Computed values

When the V(Hf)–V(O) pair in monoclinic HfO2 in P2_1/c (on the O site with 3 Hf neighbours at a mean 2.08 Å, net spin 0 μB at charge -2 and 1 μB at charge -3, in a metastable form at charge -2) is calculated with HSE06 (remark: the host also self-traps holes; such energies were too low in their lab check), the vertical emission energy for recombination of a valence band hole with the defect in charge state -3 is 3.78 eV. We ran r²SCAN+rVV10 on the band of the skeletal bend at Si bonded to two C, N and O (mixed with the Si-N stretch of N bonded to two C and Si; skeletal bend at N bonded to two C and Si; one mode per cell) at the reacting site after the step O-H* + SiMe3(NC4H8) → O-SiMe2(NC4H8)* + CH4 on hydroxylated (101) face of α-cristobalite SiO2 with 4.9 OH nm⁻² present as single silanols (1.6 nm² cell) (remark: such values missed their lab check in r2SCAN+rVV10; the product may have lower forms; less sure, as it couples to atoms that were held) and found that its wave number (harmonic) is 444 1/cm and its ν̃_harm with H replaced by ²H is 403 1/cm.